Formula; Symmetry; Functional; Average bond length from In to its 6 closest atoms [Å]
indium tantalate (InTaO4); C2/m, #12; r2SCAN meta-GGA; 2.182